MgInVCl6 (P312), neutral V interstitial, 27-atom cell, from the pure elements
functional: r2SCAN+rVV10
remark: doubtful: it includes the strain energy of another functional's geometry
formation energy: -2.02 eV

Ni3 Pt4 V1 (I4/mmm), neutral oxygen in an interstitial position (O_i), 32-atom host supercell, chemical potentials taken from the elemental phases
functional: GGA-PBEsol
formation energy: 1.01 eV

C6 Mo1 Nb2 W3 (Pmm2), neutral carbon monovacancy (VC) (site 3 of 6), 48-atom host supercell, chemical potentials taken from the elemental phases
functional: r2SCAN meta-GGA
formation energy: 2.01 eV

Cd2 Mg3 O8 Zn3 (P3m1), neutral zinc-on-cadmium antisite (ZnCd) (site 1 of 2), 64-atom host supercell, chemical potentials taken from the elemental phases
functional: HSE06 hybrid DFT
formation energy: -1.28 eV

K1 Pt1 Rb1 Te2 (Imm2), neutral platinum monovacancy (VPt), 40-atom host supercell, chemical potentials taken from the elemental phases
functional: r2SCAN meta-GGA
formation energy: 2.17 eV

Ba1 Cu1 Sn1 (P6_3/mmc), neutral tin monovacancy (VSn), 24-atom host supercell, chemical potentials taken from the elemental phases
functional: optPBE-vdW
remark: doubtful: it includes the strain energy of another functional's geometry
formation energy: 1.79 eV

RuTlOCl4, neutral Cl vacancy in a sheet, 28-atom cell, from the pure elements
functional: HSE06 hybrid DFT
remark: doubtful: it includes the strain energy of another functional's geometry
formation energy: 0.89 eV

Co8 Nb1 Ta2 W1 (P3m1), neutral tungsten-on-tantalum antisite (WTa) (next to 12 Co, 3 Ta and 1 W), 36-atom host supercell, chemical potentials taken from the elemental phases
functional: HSE06 hybrid DFT
remark: doubtful: it includes the strain energy of another functional's geometry
formation energy: 0.28 eV

Ir1 O4 Ru1 (I4_1md), neutral ruthenium monovacancy (VRu), 24-atom host supercell, chemical potentials taken from the elemental phases
functional: OFR2
remark: doubtful: it includes the strain energy of another functional's geometry
formation energy: 4.25 eV

Br2 Cl2 Re1 (Immm), neutral native bromine interstitial (Br_i), 30-atom host supercell, chemical potentials taken from the elemental phases
functional: MACE-MPA-0+D3(BJ) (machine-learned potential)
formation energy: 1.43 eV

As2 Ga6 P1 Sb3 (P1), neutral gallium monovacancy (VGa) (site 2 of 6), 24-atom host supercell, chemical potentials taken from the elemental phases
functional: GGA-PBEsol
remark: doubtful
formation energy: 1.70 eV

Bi1 Pd6 Ta1 (P4/mmm), neutral tantalum monovacancy (VTa), 32-atom host supercell, chemical potentials taken from the elemental phases
functional: r2SCAN+SOC
remark: doubtful: it includes the strain energy of another functional's geometry
formation energy: 1.85 eV